Simulation summary

Compound; Symmetry; Theory; Electron DOS mass m_de [mₑ]; Effective density of states in the conduction band at 300 K [cm^-3]; Energy difference between the first and second conduction bands [eV]; m_h [mₑ]; Valence-band density-of-states effective mass [mₑ]; Effective DOS N_v (T = 300 K) [cm^-3]
orthorhombic ruthenium diselenide; Pnnm, #58; r²SCAN; 1.0; 2.7e+19; 0.47; 0.79; 1.8; 5.8e+19